DFT results

free sheet of graphene, etch step O2(g) → 2 O (each on 2 C) (O2 breaking its O-O bond), 1.30 nm² cell | r2SCAN+rVV10 | O-O interatomic distance at the saddle point, a bond the reaction breaks: 1.90 Å | lower limit of the imaginary vibrational frequency at the transition state: 414 1/cm
added K atom in a-SnO2, EF − E_VBM = Eg/2 | r2SCAN+rVV10 on r2SCAN geometries (remark: not checked against measurements; a learned potential made the glass) | charge state with the lowest formation energy: 1 e
α-alumina, Ta interstitial defect, lowest-energy configuration for each charge state | HSE (remark: not checked against measurements) | transition level ε(3+/1+) measured from the VBM: 5.27 eV | linear pressure coefficient of ε(+3/+1) − E_VBM: -10 meV/GPa | rate of change with pressure of EC − ET for the (+3/+1) level: 61 meV/GPa
InGaZnO4 (amorphous), O atom (bonded to 2 Ga and 2 Zn; 2.77 Å from the defect) at an O vacancy holding one H (charge -1; as H on metal; the missing O was bonded to 1 In and 2 Ga; nearest metals Ga at 1.7 Å, Ga at 1.8 Å, In at 2.4 Å, Zn at 2.8 Å and Zn at 3.2 Å) | r²SCAN (remark: such values missed their lab check; a learned potential made the glass; metals trap two of the electrons, and in HSE06 such forms are almost never as stable as charge +1) | ¹⁷O quadrupole coupling constant (C_Q): -4.12 MHz | electric-field-gradient (EFG) asymmetry η: 0.69
freestanding (101)-oriented tetragonal ZrO2 (P42/nmc) thin film with a thickness of 6 cation layers, both faces clean, 1 O vacancy and 2 substitutional Nd (Zr site, mid-film) per 45 Å² cell, (hkl) in the 3.6 × 3.6 × 5.2 Å setting | PBEsol on r2SCAN+rVV10 geometries (remark: not checked against measurements; the doped film is only metastable; includes a rearrangement of a face) | Nd incorporation energy from hexagonal Nd2O3 with monoclinic ZrO2 formed: -0.135 eV per Nd | vacuum-level step change abs(ΔE_vac(doped) − ΔE_vac(undoped)): 0.48 eV
hafnium diboride [P6/mmm], C interstitial migration, in the (001) plane, along the fastest axis | PBEsol + harmonic transition-state theory on rescaled r2SCAN geometries and vibrations (remark: not checked against measurements; most of the impurity would be trapped at vacancies, so a measured diffusivity would be lower) | log₁₀ D (D in m²/s) at 100 °C: -23.0 | log₁₀ D (D in m²/s) at 400 °C: -15.6 | log₁₀ D (D in m²/s) at 800 °C: -12.1 | diffusion Ea (local Arrhenius slope, 400 °C): 1.24 eV | base-10 logarithm of the Arrhenius prefactor for diffusion in m²/s at 400 °C: -6.3
Si0.5Ge0.5(100)-2×1:H (one per dimer atom) + O (0.8 per nm²), recoil ejection of SiHO from the surface, kick along the outward normal to the group SiHO as a whole with ligands that it shared with its neighbours, which has 1 Si-Si, 1 Si-Ge and 1 O-Si bonds to the surface and whose Si lies 1.38 Å below the highest atom, 1.22 nm² cell at 0 K | r2SCAN molecular dynamics (remark: not checked against measurements) | estimated final outward KE of escaped SiHO following a recoil of 10.59 eV: 0.58 eV
amorphous In-Ga-Zn oxide (In:Ga:Zn = 2:1:3), O atom (bonded to 2 In and 2 Ga at 1.85 to 2.50 Å), defect-free, quenched sample 6 | r²SCAN (remark: such values missed their lab check; a learned potential made the glass; the sign means little, as η is near 1) | ¹⁷O quadrupole coupling constant (C_Q): -3.51 MHz | electric-field-gradient (EFG) asymmetry η: 0.93
wurtzite AlN [P63mc], Ca on Al's site next to O on N's site, charge +1, spin 1/2, about C1 symmetry, nucleus: Al with 4 N at 1.86 to 1.94 Å, 1.94 Å from the atom with the most spin | r2SCAN on HSE06 geometries | ²⁷Al CQ: 8.54 MHz | Voronoi spin population of the atom: -0.003 electrons
hydroxylated (001) face of anatase-phase TiO2 bearing 4.7 terminal OH groups per square nanometer, Ti atom (in Br2HOTi; bonded to O and 2 Br, and to 2 O of the surface) of the adsorbed product of the step O-TiBr3* + H2O → O-TiBr2(OH)* + HBr (earlier: TiBr4 binds at O-H and loses Br as HBr), at a coverage of 0.78/nm² | r2SCAN ΔSCF on r2SCAN+rVV10 geometries (remark: its lab check passed, but had no case like this; the real surface's full reconstruction is left out; its calibration, in a metal, may not carry over; the product may have lower forms; less sure for a transition metal in a compound) | Ti 2p3/2 core-level binding energy (CLBE, from the surface's pre-adsorption vacuum level, aligned to one measured peak): 462.88 eV
In-Ga-Zn oxide (amorphous, 1:2:1 metal atomic ratio), O atom (bonded to 1 In and 3 Zn; 2.78 Å from the defect) at interstitial H (charge -1; as a hydroxyl; nearest metals Ga at 2.2 Å, Zn at 2.4 Å, Zn at 2.5 Å, Ga at 2.5 Å and Zn at 2.6 Å) | r²SCAN (remark: not checked against measurements; a learned potential made the glass; metals trap two of the electrons, and in HSE06 such forms are almost never as stable as charge +1; includes a lasting rearrangement of the glass; without the cell's charged background, about 0.2 eV higher per unit of positive charge; with the core hole its sign may differ) | initial-state ΔBE(O 1s) vs. the O mean in the defect-free film: -0.38 eV | defect-induced initial-state shift in the O 1s binding energy of the same atom: -0.01 eV
gallium arsenide, Ga–N defect pair (Ga_As–N_As), charge -2, atom: As with 4 Ga at 2.42 to 2.57 Å, 3.9 Å from the defect | r2SCAN ΔSCF (remark: such values missed their lab check; one k-point can split like atoms by about 0.3 eV) | As 3d core-electron binding energy shift (ΔCEBE) relative to the pristine lattice: -0.62 eV | As 3d initial-state CLS vs. defect-free bulk: -0.58 eV | core-hole screening component of the arsenic 3d XPS chemical shift vs. the defect-free crystal: -0.04 eV
adsorbate-free Ir(111), band of the antisymmetric Ru-O stretch of O bonded to Ir and Ru (one mode per cell) at the reacting site after the step RuO4 → RuO3* + O*, lateral cell size 1.0 nm² | GGA-PBEsol (remark: the product may have lower forms) | average length of the stretching bonds: 1.809 Å
boundary diffusion of Cu along the Σ5 (001) TGB in face-centered cubic Al | r²SCAN (remark: this method missed its lab check) | segregation energy from the Al lattice interior, most stable bulk site as reference (negative = stable segregation): -0.28 eV
substitutional B on the Si sublattice with added H, close to the interface of SiO2 on Si(001) (model 3), located in Si, interface 1 at a distance of 3.5 Å | HISS (remark: one site in one model; one charge is only metastable; its depth differs with its charge; the same calculation in HSE06 missed its lab check) | -1/-2 CTL with respect to the VBM of Si: 1.92 eV
polar orthorhombic (Pca21) Hf0.5Zr0.5O2 with Er on 6.25% of the cation sites and compensating vacancies on 1.56% of the O sites, clamped to the polar phase's (001) plane at -2% biaxial strain, in its own lowest orientation, one quasi-random Hf15Zr15Er2O63 cell | HSE06 on r2SCAN+rVV10 geometries (remark: not checked against measurements) | energy relative to the polar orthorhombic Pca2_1 film: -28.3 meV per formula unit
W(110)-(2×1) with 0.5 ML of O in threefold hollow sites, surface W atom (bonded to O and 10 W, and to C of the adsorbate; 1.1 Å below the adsorbate-free surface's top heavy atom; one of 2 alike) beside the adsorbed product of the step InMe3 → InMe2* + Me*, at a coverage of 0.88/nm² | r2SCAN ΔSCF on r2SCAN+rVV10 geometries (remark: its lab check passed, but had no case like this; the product may have lower forms) | W 4f7/2 binding energy (referenced to the Fermi level, calibrated to one measured line): 31.61 eV | ΔEB(W 4f7/2) relative to the substrate line: 0.22 eV | initial-state component of the W 4f7/2 binding energy shift with respect to the substrate line: 0.31 eV | final-state (screening) contribution to the W 4f7/2 binding energy shift from the substrate line: -0.09 eV
amorphous SiO2 surface carrying 4.1 × 10¹⁴ OH/cm², band of the Si-O stretch of OH bonded to Si (the lower in wavenumber of 2 such; one mode per cell) at the reacting site before the step O-H* + O-Si(nPr)Cl2* → (O)2Si(nPr)Cl* + HCl (earlier: Si(nPr)Cl3 binds at O-H and loses Cl as HCl), lateral cell size 1.5 nm² | rev-vdW-DF2 (remark: not checked against measurements; one small patch, and a learned potential made the glass) | surface-normal component of the infrared intensity per cell: 9.6 km/mol
In-Ga-Zn oxide (amorphous, 5:1:6 metal atomic ratio), H on metal at an O vacancy holding one H (charge +1) | LAK on r2SCAN geometries (remark: such values missed their lab check, which had only other elements; a learned potential made the glass; some sites include a lasting rearrangement of the glass) | absolute ²H quadrupole coupling constant C_Q, averaged over 21 sites: 0.057 MHz | lowest absolute value of C_Q(²H) across 21 sites: 0.032 MHz | ²H nuclear quadrupole coupling constant C_Q (absolute value, maximum over 21 sites): 0.083 MHz | ²H C_Q magnitude std. dev. (1σ, 21 sites): 0.014 MHz | size of the quadrupole coupling C_Q of ²H, mean over the 3 sites where it's bonded to 2 In: 0.057 MHz | average of abs(C_Q) for hydrogen-2 over the 3 sites where it is bound to 2 In and 1 Zn: 0.046 MHz
Br impurity at the Σ5 (310)[001] symmetric tilt grain boundary in face-centered cubic Cu, Cu substitutional site, 1.6 Å off the boundary plane, 1 solute/0.81 nm² | r²SCAN (remark: this method missed its lab check) | segregation energy from substitutional solution in bulk copper (negative when the solute is bound): -0.66 eV
BP/MoSSe bilayer with BP on top and MoSSe ordered Se-Mo-S from the bottom, in AbA Ac stacking, sites labeled bottom to top, uppercase for anions and lowercase for cations, strained to the same lattice parameter | DFT-LDA (remark: not checked against measurements) | relative stacking energy (reference: AbA Ba): 25.25 meV per unit cell | interlayer distance between facing atomic planes: 3.587 Å | ΔV (top vacuum − bottom vacuum): -549.4 mV
In-Zn-O in the amorphous phase (In:Zn at. ratio 1:5), O atom (neighbours Zn at 1.93 Å (which has 3 O), Zn at 1.94 Å (4 O), Zn at 2.01 Å (4 O), Zn at 2.13 Å (4 O); 1.95 Å from the defect) at an O vacancy (charge +2; the missing O was bonded to 4 Zn; nearest metals Zn at 2.1 Å, Zn at 2.4 Å, Zn at 2.5 Å, Zn at 3.1 Å and Zn at 3.2 Å), smeared by 1 eV, energy axis anchored to the peak position measured for ZnO | r2SCAN with half a core hole (remark: not checked against measurements; a learned potential made the glass; includes a lasting rearrangement of the glass) | O K-edge XAS peak cross-section (1st of 2 peaks): 1.17 Mb | peak absorption cross section at the oxygen K edge (2nd peak out of 2): 0.68 Mb
a-Al2O3 on a-In3GaZn2O8, C on O's site with added H (charge +7; 0.6 Å into the amorphous In3GaZn2O8 from the interface; nearest its centre are O at 0.9 Å, H at 1.1 Å and C at 1.1 Å) in a stack | PBEsol on HSE06 geometries (remark: atoms' shifts narrowly missed their lab check; one small model of the interface; includes a wider rearrangement of the stack; an unsure alignment; atoms move off their sites) | defect-induced initial-state ΔEB(O 1s) for one atom at a distance of 0.9 Å from the defect center: 1.01 eV | defect-induced initial-state ΔEB(O 1s) for one atom at a distance of 1.6 Å from the defect center: 1.97 eV | defect-induced initial-state ΔEB(O 1s) for one atom at a distance of 1.9 Å from the defect center: 1.06 eV | defect-induced initial-state ΔEB(O 1s) for one atom at a distance of 2.3 Å from the defect center: 1.78 eV | defect-induced initial-state ΔEB(Al 2p) for one atom at a distance of 2.6 Å from the defect center: 1.05 eV | defect-induced initial-state ΔEB(In 3d) for one atom at a distance of 2.8 Å from the defect center: 0.33 eV
Cl_i defect in amorphous In-Ga-Zn oxide, cation ratio In:Ga:Zn = 5:1:3 | HSE06 (relaxed in HSE06) (remark: a learned potential made the glass; not checked against measurements; a lower hop is often missed; one hop doesn't show how mobile it is) | spread (standard deviation) across sites of the lowest one-hop diffusion barrier of Cl, charge -1: 0.81 eV